When As at the S position (site 3 of 5) in Hf$_3$S$_5$Te in P3m1 (sublattice concentration 1/20) is calculated with HSE06+D3(BJ), the density of states within about 0.4 eV of the Fermi level is 0.130 states/eV per atom.
When CuZnBi intermetallic in F$\bar{4}$3m is calculated with HSE06, the calculated band gap is 0.0 eV.
We ran HSE06 on a film, in (0001) orientation, of Ag$_4$Cu intermetallic (≈11-Å-thick layer, film plane {111} in the underlying cubic frame, outermost Ag exchanged for Li) (remark: doubtful) and found that its work function is 3.6 eV.
We ran vdW-DF3-opt1 on the (100) surface plane of TiNi$_2$Si$_2$ (titanium nickel silicide) in P4/nmm (3.6 Å thin film) (remark: doubtful: it includes the strain energy of another functional's geometry) and found that its surface energy is 2.0 J/m2.
When TiNb$_2$Sb (titanium niobium antimonide) in P4$_2$/mmc is calculated with HSE06, the density of states within about 0.4 eV of the Fermi level is 0.794 states/eV per atom.
When MgYRh intermetallic in P$\bar{6}$2m is calculated with r2SCAN+SOC, the density of states within about 0.2 eV of the Fermi level is 0.524 states/eV per atom.
We ran MACE-MPA-0 (machine-learned potential) on CoCu$_8$ intermetallic in I4/mmm (remark: without LO-TO splitting) and found that its highest zone-center phonon frequency is 209 cm-1.
When Bi at the Se position in Cu$_3$SbSe$_4$ in P$\bar{4}$3m (sublattice concentration 1/16) is calculated with PBEsol, the substitution energy is 1.2 eV.